Simulation summary

bcc Mo symmetric tilt Σ9 (114)/[1-10] GB with As solute, one segregated atom for every 0.84 nm² of boundary; PBEsol (remark: the same calculation in r2SCAN missed its lab check); ΔE_seg for the most stable segregation site, bulk Mo substitutional reference (negative = attractive): -1.45 eV